Computed values

- α-cristobalite SiO2(101) slab bearing 4.9 single silanols (≡Si-OH) per square nanometer of surface, band of the symmetric C-H stretch of CH3 bonded to Ga (2 modes per cell) at the reacting site after the step O-H* + GaMe3 → O-GaMe2* + CH4, in-plane cell area of 1.6 nm²: rev-vdW-DF2 (remark: the product may have lower forms) mean bond distance of the stretching bonds 1.101 Å